CaIn₂Te₄ (I4/m) by HSE06 -> cell parameter a 8.543 Å, unit-cell edge length c 7.261 Å, ρ_calc 4.889 g/cm^3, ⟨d_NN⟩ 2.865 Å